First-principles data

At the HSE level, Cu₄TiTe₄ in I4̄2m shows a heat of formation of -0.45 eV/atom.
At the r²SCAN level, CaMg₃O₈ in R3̄ shows a heat of formation of -1.98 eV/atom.
At the PET-OMat-S (machine-learned potential) level, FeCo3Pd2 in P-3m1 shows a heat of formation of 0.09 eV/atom.
According to HSE, Sr₂NH (strontium nitride hydride) in R3̄m (remark: doubtful: it includes the strain energy of another functional's geometry) has a heat of formation of -0.61 eV/atom.
At the MACE-MPA-0 (machine-learned potential) level, K7LiO4 in P-43m shows a heat of formation of -1.09 eV/atom.
At the SevenNet-0 (machine-learned potential) level, SrBiO₂Br in P2₁/m shows a heat of formation of -2.01 eV/atom.
According to r2SCAN+SOC, Hf4Zr2CN5 in C2/m (remark: doubtful: it includes the strain energy of another functional's geometry) has a heat of formation of -1.81 eV/atom.
According to PET-OMat-S (machine-learned potential), Mn2Cr3WB8 in C2 has a heat of formation of -0.37 eV/atom.
According to vdW-DF2, Cs₄CuAgAs₂ in C2/m has a heat of formation of -0.55 eV/atom.
According to HSE, RaSb₂O₆ in P3̄1m has a heat of formation of -1.89 eV/atom.
According to r2SCAN+SOC, LaIrGe₂ in Cmcm (remark: doubtful: it includes the strain energy of another functional's geometry) has a heat of formation of -0.89 eV/atom.
According to r2SCAN+D3(BJ), RhAuGa₃ in C2/m has a heat of formation of -0.33 eV/atom.